[DFT (PBEsol)] substitutional Zn on Ni sites at the (110) twin boundary of MnP-type NiSi, one solute atom per 0.68 nm² (remark: not checked against measurements): lowest segregation energy, referenced to a substitutional site in bulk NiSi (negative values favour segregation) = -0.50 eV